Calculated properties

crystal & space group & system & functional & result \\
\hline
orthorhombic ordered Zr$_{0.5}$Ti$_{0.5}$Si(010) surface & No. 26 & 10.3 Å film & PBE & work function 3.7 eV \\
pyrite-type zinc diselenide(110) surface & - & 4.5 Å film & LDA & ionization potential 5.5 eV \\
trigonal LiCuClBr & No. 156 & - & PBEsol & shear modulus (Hill average) 9.07 GPa; Young's modulus (Hill average) 25.17 GPa; elastic constant C11 54.16 GPa; elastic constant C12 33.86 GPa; elastic constant C13 25.91 GPa \\
monoclinic In$_{2}$AlP$_{2}$As & No. 8 & - & PET-OMAD-S (machine-learned potential) & bulk modulus 65 GPa \\
trigonal La$_{2}$YAl$_{3}$O$_{9}$ & No. 164 & - & PBE & volume 11 Å³ per atom \\
tetragonal Hf$_{2}$CN & No. 123 & - & MACE-MPA-0 (machine-learned potential) & formation energy -1.5 eV per atom \\
orthorhombic MgZn$_{2}$Te$_{3}$(100) surface & No. 44 & 10.9 Å film & LDA & ionization potential 5.5 eV \\
ScNbO4 & Pmc21 & neutral Sc vacancy, 24-atom cell, from the pure elements & MACE-MPA-0 (machine-learned potential) & formation energy 12.7 eV \\
hexagonal ordered W$_{0.75}$Mo$_{0.25}$Se$_{2}$ & No. 187 & $\mathrm{V_{Se}}^{0}$ (site 1 of 4), 36-atom cell & PBE+D3(BJ) & calculated widest gap near the Fermi level 0.656 eV; calculated gap between filled and empty levels 0.656 eV \\
cubic RuRhAgAl & No. 216 & $\mathrm{Mn_{Ru}}$, 1 in 8 & PBE & substitution energy -0.8 eV \\
tetragonal KH$_{2}$N(100) surface & No. 138 & 9.9 Å film & r2SCAN & distance between the film's outermost nuclei 10.61 Å; shortest distance between two atoms 1.026 Å \\
B1 scandium(III) nitride & - & $\mathrm{Ba_{Sc}}$, 1 in 16 & MACE-MPA-0 (machine-learned potential) & substitution energy 8.0 eV \\
monoclinic ordered In$_{0.375}$Al$_{0.625}$P & No. 8 & $\mathrm{Sb_{P}}$ (site 8 of 8), 1 in 16 & r2SCAN & calculated widest gap near the Fermi level 1.535 eV; calculated gap between filled and empty levels 1.535 eV \\
orthorhombic titanium(III) oxybromide (TiOBr) & No. 59 & two-dimensional crystal, 1 layer & LDA & cleavage energy 0.2 J/m² \\
orthorhombic InSc$_{2}$N$_{3}$(010) surface & No. 71 & 4.5 Å film & PET-MAD-S 1.6+D3(BJ) (machine-learned potential) & surface energy 1.4 J/m² \\
rhombohedral GeBi$_{2}$Se$_{2}$Te$_{2}$ & No. 160 & two-dimensional crystal, 1 layer & rev-vdW-DF2 & mean distance to the nearest neighbour 2.921 Å; height between the outermost atoms 11.13 Å; lattice constant a 4.185 Å \\